SevenNet-0 (machine-learned potential) run on Mg8 S1 Se5 Sn2 Te4 (space group Pm, monoclinic) finished: enthalpy of mixing ΔH_mix from the R3m end members Mg4SnS3Te2 and Mg4SnSe3Te2 = 0.124 meV/atom